Compound	Space group	System	Functional	Strain along the (001) plane normal [%]
tetragonal LuCoPO	P4/nmm, tetragonal	-0.75% biaxial strain in the (001) plane	DFT-r2SCAN	0.703
tetragonal Ga3P2Sb	I-4m2, tetragonal	+1.6% biaxial strain in the (001) plane	DFT-r2SCAN	-1.397
tetragonal NaAgAl2S4	I-4, tetragonal	-1% biaxial strain in the (001) plane	DFT-HSE06	1.632
tetragonal MgZn2O3	I4/mmm, tetragonal	+1.6% biaxial strain in the (001) plane	DFT-r2SCAN	-1.487
tetragonal BiCuSeO	P4/nmm, tetragonal	+0.75% biaxial strain in the (001) plane	DFT-PBEsol	-0.966
tetragonal ZrIn3	I4/mmm, tetragonal	+2.4% biaxial strain in the (001) plane	DFT-r2SCAN	-1.498
tetragonal Pt3Pd	I4/mmm, tetragonal	+3% biaxial strain in the (001) plane	DFT-r2SCAN	-4.571
NaLiCdTiO4	I-4	-3% biaxial strain in the (001) plane	DFT-r2SCAN	5.468
Ba2HfS4	I4/mmm	-0.75% biaxial strain in the (001) plane	DFT-r2SCAN	0.408
tetragonal silver zinc phosphate	I-4, tetragonal	+0.8% biaxial strain in the (001) plane	DFT-r2SCAN	-1.341
Zr2N2O	I4/mmm	+0.8% biaxial strain in the (001) plane	DFT-r2SCAN	-0.744
tetragonal Mg5ZnO6	P4/mmm, tetragonal	+1% biaxial strain in the (001) plane	DFT-r2SCAN	-0.682